Te substituting for Cu at the Σ5 (310)[001] symmetric tilt grain boundary in fcc Cu, one Te atom per 0.20 nm² of boundary, pulled along its normal at 0 K with the lateral lattice held, 40-site bicrystal 3.6 Å across at its narrowest with boundaries 12 Å apart | r2SCAN | mean lateral stress (at the highest normal stress, tension positive) 7.0 GPa | shear stress on the boundary plane (at the highest normal stress) 0.0 GPa